r2SCAN+SOC gives La6InPb2 [P-62m] a density of states within about 0.2 eV of the Fermi level of 1.336 states/eV per atom.

MS1 gives MgTaCo2 [Fm-3m] a density of states within about 0.2 eV of the Fermi level of 0.380 states/eV per atom, a mean Fermi velocity of 4.390 10⁵ m/s, a spin polarisation near the Fermi level of 78.48 % and a largest spin moment on one atom of 0.854 μB.

r2SCAN gives Y3CoAl3Si2 [P-62m] (+3% shear strain between [0001] and [1-100]) a density of states within about 0.2 eV of the Fermi level of 0.266 states/eV per atom, an energy relative to the unstrained cell of 5.580 meV/atom and a shear stress of 3.175 GPa.

r2SCAN+D3(BJ) predicts that HgTcF6 [#12] (remark: doubtful: the average over energy may be far from the value at the Fermi level itself, and can even change the other way) has a density of states within about 0.2 eV of the Fermi level of 1.426 states/eV per atom.

TM gives BaIrSiO6 [#149] a density of states within about 0.2 eV of the Fermi level of 0.373 states/eV per atom, a spin polarisation near the Fermi level of 38.43 % and a largest spin moment on one atom of 1.336 μB.

WC predicts that LaNiSb [#194] (+3.6% biaxial strain in the (10-10) plane) has a density of states within about 0.2 eV of the Fermi level of 0.599 states/eV per atom.

LDA gives UNiP2 [#129] (+0.5% biaxial strain in the (001) plane) a density of states within about 0.2 eV of the Fermi level of 1.356 states/eV per atom, a spin polarisation near the Fermi level of 62.31 % and a largest spin moment on one atom of 0.911 μB.

LDA gives SrIn2 [P6/mmm] (remark: doubtful) a density of states within about 0.2 eV of the Fermi level of 0.466 states/eV per atom.